DFT results

Formula	Case	Functional	Remark	⁷¹Ga QCC (C_Q) [MHz]	EFG asymmetry parameter η
amorphous InGaZnO4 of low density (5.24 g/cm³)	Ga atom (bonded to 4 O; 3.60 Å from the defect) at an O vacancy (charge +2; the missing O was bonded to 1 In, 1 Ga and 1 Zn; nearest metals In at 2.2 Å, Zn at 2.2 Å, Ga at 2.8 Å, Zn at 3.1 Å and In at 3.5 Å)	DFT-r2SCAN	such values missed their lab check; a learned potential made the glass; includes a lasting rearrangement of the glass	11.2	0.41